DFT results

formula  symmetry  functional  formation energy per atom [eV per atom]
Bi2PbSnO6  R-3  DFT (LDA)  -1.3